{"formula": "near-interface oxygen vacancy in a-La₂O₃/a-SiO₂", "case": "5.8 Å into the amorphous La2O3 from interface 2, at a site bonded to 3 La", "xc": "HSE06", "remark": "one site in one model; this method missed its lab check", "isotropic hyperfine coupling constant A_iso of the 139La nucleus with the most spin density, charge state +1 [MHz]": 334.5}